DFT results

We ran rev-vdW-DF2 on Al(N(CH3)2)3Cl* → Al(N(CH3)2)3* + Cl* on the Al/Ni-terminated NiAl(110) surface (remark: this method puts whole depositions too far uphill) and found that its reaction energy relative to isolated adsorbed species, without coadsorbate interactions is -0.12 eV.